Calculated properties

α-cristobalite SiO2(101) with 4.9 single silanols per nm², band of the Si-O stretch of OH bonded to Si (mixed with the motion of the slab's own bonds; 2 modes per cell) at the reacting site before the step Hf-O-H* + SiCl4 → Hf-O-SiCl3* + HCl (earlier: HfCl4 binds at O-H and loses Cl as HCl, then H2O replaces the grafted group's Cl with OH, releasing HCl (three times)), 1.6 nm² cell
functional: DFT (PBEsol)
mean length of the stretching bonds: 1.623 Å

Si (001) (2×1 phase, H-capped elsewhere), band of the antisymmetric Si-H stretch of SiH3 bonded to Si (4 modes per cell) at the reacting site after the step Si2H6(g) → SiH3* + SiH3* (at the two atoms of one dimer (bare Si and bare Si)), simulation cell of 2.4 nm²
functional: r2SCAN+rVV10
remark: the product may have lower forms
mean length of the stretching bonds: 1.486 Å
Cartesian force constant between the bond's two atoms (along the bond): 16.5 eV/Å²